Calculated properties

Compound; Space group; Theory; Remark; Magnetic moment [μB/atom]
K2LiTaSe2S2; Fmm2; r2SCAN+rVV10; -; 0.00
Mg2TiO3; P63/mmc; DFT-r2SCAN; -; 0.00
Hg3ZnAu8O16; P-4; r2SCAN+rVV10; -; 0.00
ZrNbO3N; Pca21; DFT-HSE06; -; 0.00
LiAlSiS4; I-4; r2SCAN+rVV10; -; 0.00
TaV3O10; Pc; r2SCAN+U; -; 0.00
LuYAsTe; R3m; r2SCAN+rVV10; -; 0.00
SrSnS2; Pm; r2SCAN+rVV10; -; 0.00
YIn6HfO12; R-3; DFT-r2SCAN; -; 0.00
MgNb6O16; P1; DFT-r2SCAN; -; 0.00
CsGaP; Immm; DFT-r2SCAN; -; 0.00
NaGaSb4; F222; r2SCAN+rVV10; -; 0.00
perovskite rubidium copper trifluoride; I4/mcm; DFT-r2SCAN; -; 0.00
Zn2W3O8; P63mc; DFT-HSE06; -; 0.00
Mg3As2I12; P2; DFT-HSE06; -; 0.00
alpha-magnesium bismuthide; -; DFT-r2SCAN; -; 0.00
KNaTa2O6; R3; r2SCAN+rVV10; -; 0.00
MnNbBO5; P-1; r2SCAN+U; -; 0.00
Mg2Ti3O8; C2/m; r2SCANh; -; 0.00
SrSn2Sb2; R-3m; DFT-r2SCAN; -; 0.00
CoSn3F3; Im-3; r2SCAN+rVV10; -; 0.00
Ir2Si3Te3; R-3; r2SCAN+rVV10; -; 0.00
Zn2Al2SnAs4Se; I-4m2; DFT-r2SCAN; -; 0.00
CuBe4CoO6; P-3m1; r2SCAN+U; -; 0.00
columbite-type magnesium metavanadate; Pbcn; DFT-HSE06; -; 0.00
Li4Ni3Ti2O9; C2/m; DFT-r2SCAN; the magnetic order is undecided; 0.33
(NO)(SO3F); R3m; rev-vdW-DF2; -; 0.00
cesium hexafluorohafnate (Cs2HfF6); P-3m1; r2SCAN0; -; 0.00
ZrTeSe2; P2_1/c; r2SCAN+rVV10; -; 0.00
CaNb2O4; Pbcm; DFT-HSE06; -; 0.00
rhodium phosphate (RhPO4); Cmcm; DFT-r2SCAN; -; 0.00
NaIrSe2; Fd-3m; r2SCAN+rVV10; -; 0.00